Ge (Fd-3m) with P on 3.12% of the Ge sites (1.4×10²¹ cm⁻³), periodic array of neutral dopants, at the undoped r2SCAN lattice, no spin-orbit coupling, conduction band edge taken at L
functional: HSE06 on r2SCAN geometries
remark: this method missed its lab check; the sampled k-points may miss some valleys
rise of the absorption edge (undoped host with as many electrons in jellium): 0.553 eV
optical effective mass (undoped host with as many electrons in jellium): 0.201 m_e
unscreened plasma energy (undoped host with as many electrons in jellium): 3.07 eV

InGaZnO4 (R3m) with Sn on 25% of the In sites (3.1×10²¹ cm⁻³), crystal with Ga and Zn in separate layers, periodic array of neutral dopants, at the undoped r2SCAN lattice, no spin-orbit coupling
functional: LAK on r2SCAN geometries
remark: the same calculation in HSE06 missed its lab check
rise of the absorption edge (undoped host with as many electrons in rigid bands): 1.960 eV
optical effective mass (undoped host with as many electrons in rigid bands): 0.646 m_e
unscreened plasma energy (undoped host with as many electrons in rigid bands): 2.56 eV